{"formula": "Mg2CaSe3", "sg": "P-3m1", "xc": "MACE-MPA-0+D3(BJ) (machine-learned potential)", "bulk elastic modulus [GPa]": 63}